First-principles data

r2SCAN meta-GGA run on 4H-SiC (P63mc) with Be on 1.56% of the C sites (7.6×10²⁰ cm⁻³), periodic array of neutral dopants, site beside 4 Si (quasi-cubic), at the undoped r2SCAN lattice, site symmetry 3m, no spin-orbit coupling (remark: not checked against measurements; another form is close in energy, and other methods may prefer it) finished: ΔE_CBM (doped minus undoped, host cores aligned) = 0.067 eV, CBM spectral weight = 97 %, Be contribution to the conduction band minimum = 0.7 %, CB edge exchange splitting (minority spin minus majority spin) = 0.028 eV
r2SCAN meta-GGA run on 3.0×10²¹ cm⁻³ Mg-doped SiC (polytype 4H, P63mc, Si-site dopant fraction 6.25%), charge-neutral periodic doping, quasicubic site bonded to 4 carbon atoms, cell fixed to the undoped r2SCAN lattice, dopant site symmetry 3m, no spin-orbit interaction (remark: not checked against measurements; another form is close in energy, and other methods may prefer it) finished: ΔE_CBM (doped minus undoped, host cores aligned) = 0.116 eV, CBM spectral weight = 97 %, Mg contribution to the conduction band minimum = 0.9 %, CB edge exchange splitting (minority spin minus majority spin) = 0.019 eV
TASK on r2SCAN+rVV10 geometries run on 2H-MoS₂ (P63/mmc) substitutionally doped with tin to 7.7×10²⁰ cm⁻³ (4.17% of the molybdenum sites), 3D bulk layered phase, charge-neutral ordered dopants, undoped r2SCAN+rVV10 cell, mm2 dopant site, no spin-orbit (remark: not checked against measurements; another form is close in energy, and other methods may prefer it; its carriers are neither clearly free nor bound) finished: ΔE_CBM (doped minus undoped, host cores aligned) = 0.003 eV, CBM spectral weight = 87 %, Sn contribution to the conduction band minimum = 1.3 %, CB edge exchange splitting (minority spin minus majority spin) = 0.086 eV
HSE06 on r2SCAN geometries run on Zn2SnO4 (P4122) with Al on 12.5% of the Zn sites (3.1×10²¹ cm⁻³), periodic array of neutral dopants, site beside 6 O, at the undoped r2SCAN lattice, no spin-orbit coupling (remark: not checked against measurements) finished: ΔE_CBM (doped minus undoped, host cores aligned) = -0.430 eV, CBM spectral weight = 99 %, Al contribution to the conduction band minimum = 2.1 %
r2SCAN on r2SCAN+rVV10 geometries run on 2H-MoTe₂ (P63/mmc) substitutionally doped with nitrogen to 5.4×10²⁰ cm⁻³ (2.08% of the tellurium sites), non-SOC calculation, bulk layered phase, ordered array of charge-neutral dopants, undoped lattice constants from r2SCAN+rVV10 (remark: not checked against measurements; its carriers are neither clearly free nor bound) finished: ΔE_CBM (doped minus undoped, host cores aligned) = 0.067 eV, CBM spectral weight = 85 %, N contribution to the conduction band minimum = 0.1 %, CB edge exchange splitting (minority spin minus majority spin) = 0.017 eV
LAK on r2SCAN+rVV10 geometries run on 2H-WSe₂ (P63/mmc) substitutionally doped with manganese to 6.7×10²⁰ cm⁻³ (4.17% of the tungsten sites), 3D bulk layered phase, charge-neutral ordered dopants, undoped r2SCAN+rVV10 cell, mm2 dopant site, no spin-orbit (remark: not checked against measurements; another form is close in energy, and other methods may prefer it) finished: ΔE_CBM (doped minus undoped, host cores aligned) = 0.048 eV, CBM spectral weight = 83 %, Mn contribution to the conduction band minimum = 1.2 %, CB edge exchange splitting (minority spin minus majority spin) = -0.077 eV
HSE06 on r2SCAN geometries run on α-Ga₂O₃ (R-3c) containing 2.6×10²¹ cm⁻³ substitutional Ce on Ga sites (6.25% site fraction), neutral dopants arranged periodically, fixed undoped r2SCAN cell, without spin-orbit interaction (remark: not checked against measurements) finished: ΔE_CBM (doped minus undoped, host cores aligned) = 0.263 eV, CBM spectral weight = 87 %, Ce contribution to the conduction band minimum = 1.1 %, CB edge exchange splitting (minority spin minus majority spin) = 0.001 eV
LAK on r2SCAN geometries run on crystalline silicon (Fd-3m) with 7.7×10²⁰ cm⁻³ of zinc impurities occupying 1.56% of the lattice sites, neutral dopants arranged periodically, fixed undoped r2SCAN cell, without spin-orbit interaction (remark: not checked against measurements; its carriers are neither clearly free nor bound) finished: ΔE_CBM (doped minus undoped, host cores aligned) = 0.086 eV, CBM spectral weight = 98 %, Zn contribution to the conduction band minimum = 1.0 %, CB edge exchange splitting (minority spin minus majority spin) = 0.009 eV
TASK on r2SCAN geometries run on InP (F-43m) with Sn on 1.56% of the P sites (3.1×10²⁰ cm⁻³), periodic array of neutral dopants, at the undoped r2SCAN+rVV10 lattice, no spin-orbit coupling (remark: not checked against measurements; its carriers are neither clearly free nor bound) finished: ΔE_CBM (doped minus undoped, host cores aligned) = 0.029 eV, CBM spectral weight = 97 %, Sn contribution to the conduction band minimum = 0.3 %, CB edge exchange splitting (minority spin minus majority spin) = 0.006 eV
TASK on r2SCAN geometries run on cubic BN (F-43m) with a 3.12% Mg fraction on the B sublattice (2.7×10²¹ cm⁻³), neutral dopants arranged periodically, fixed undoped r2SCAN cell, without spin-orbit interaction (remark: not checked against measurements; its carriers are neither clearly free nor bound) finished: ΔE_CBM (doped minus undoped, host cores aligned) = 0.052 eV, CBM spectral weight = 97 %, Mg contribution to the conduction band minimum = 1.8 %, CB edge exchange splitting (minority spin minus majority spin) = 0.002 eV
LAK on r2SCAN geometries run on SiGe:Cd (F-43m, N_Cd = 7.3×10²⁰ cm⁻³, 3.12% of Ge sites), atomically ordered alloy, neutral dopants on a regular lattice, r2SCAN cell of the dopant-free crystal, SOC off (remark: not checked against measurements; its carriers are neither clearly free nor bound) finished: ΔE_CBM (doped minus undoped, host cores aligned) = 0.080 eV, CBM spectral weight = 97 %, Cd contribution to the conduction band minimum = 1.0 %, CB edge exchange splitting (minority spin minus majority spin) = 0.012 eV
r2SCAN meta-GGA run on InP:Sn (F-43m, N_Sn = 6.1×10²⁰ cm⁻³, 3.12% of P sites), ordered doping with neutral centers, lattice parameters constrained to undoped r2SCAN+rVV10 values, excluding spin-orbit coupling (remark: not checked against measurements; its carriers are neither clearly free nor bound) finished: ΔE_CBM (doped minus undoped, host cores aligned) = 0.068 eV, CBM spectral weight = 94 %, Sn contribution to the conduction band minimum = 0.6 %, CB edge exchange splitting (minority spin minus majority spin) = 0.002 eV
r2SCAN meta-GGA run on In-doped 4H-SiC (P6₃mc, 1.56% of Si sites substituted, 7.6×10²⁰ cm⁻³), periodically repeated neutral dopants, h site coordinated by 4 C, r2SCAN lattice constants of the pristine host, site symmetry 3m, no SOC (remark: not checked against measurements; another form is close in energy, and other methods may prefer it; its carriers are neither clearly free nor bound) finished: ΔE_CBM (doped minus undoped, host cores aligned) = 0.054 eV, CBM spectral weight = 98 %, In contribution to the conduction band minimum = 0.9 %, CB edge exchange splitting (minority spin minus majority spin) = 0.002 eV